Calculated properties

crystal  system  theory  remark  result
O vacancy near the interface of a SiO2 layer on the polar faces of GaN  a-SiO2/GaN(000-1) N-face, interface 2, 4.1 Å into the a-SiO2, site bonded to 2 Si  HSE  one site in one model; a metastable level; this method missed its lab check  ε(+2/+1) − E_VBM, GaN 1.10 eV; thermodynamic transition level (+2/+1), energy below the conduction band edge of GaN 2.11 eV; ε(+2/+1) − E_VBM, a-SiO2 2.13 eV; E_CBM(a-SiO2) − ε(+2/+1) 5.34 eV; ε(+1/0) − E_VBM, GaN 0.81 eV; thermodynamic transition level (+1/0), energy below the conduction band edge of GaN 2.41 eV
N dangling bond with three Ga back bonds close to the interface of Al2O3 on (0001) GaN  N-face GaN(000-1)/Al2O3, interface no. 2, 1.2 Å on the GaN side  r²SCAN  one site in one model; the same calculation in HSE06 failed its lab check on Si and SiC  ε(0/-1) − E_VBM, GaN 0.75 eV
N vacancy near the interface of a Si3N4 layer on the polar faces of GaN  interface 1, GaN (0001) (Ga face)/amorphous Si3N4, d = 1.5 Å into the Si3N4, site bonded to 1 Ga + 2 Si atoms  r²SCAN  one site in one model; the defect moves or rebonds away from this site; the same calculation in HSE06 missed its lab check  ε(+1/-1) − E_VBM, GaN 1.67 eV
interstitial hydrogen close to the interface between pseudomorphic Al0.25Ga0.75N and GaN(0001)  5.3 Å from interface 1 on the GaN side, Ga-polar GaN(0001)/Al0.25Ga0.75N, bound to 1 N in the +1 charge state and 3 Ga in the -1 state  r²SCAN  one site in one model; the same calculation in HSE06 missed its lab check  ε(+1/-1) − E_VBM, GaN 2.26 eV
V_O near the HfO2/GaN(0001) interface  a-HfO2/GaN(0001) Ga-face, interface 1, 2.5 Å into the a-HfO2, site bonded to 3 Hf  TASK  one site in one model; a metastable level in HSE06; the defect moves or rebonds away from this site; the same calculation in HSE06 missed its lab check  ε(+1/0) − E_VBM, GaN 2.56 eV